HF with TFA additive at 175 °C, 3000 Pa by B3LYP-D3(BJ) (remark: the pressure is the additive's, beside 1,000 Pa of HF) → transition-state energy with the helper on nitride -0.45 eV, TS energy of the additive-assisted pathway on oxide 0.26 eV